Within HSEsol, AsPV2O8 (Amm2) is found to have a magnetic moment per atom of 0.33 μB/atom.

Within PBE, the (001) surface plane of fcc elemental iron (thickness t = 3.5 Å) (remark: not the ground state) is found to have a magnetic moment per atom of 2.78 μB/atom.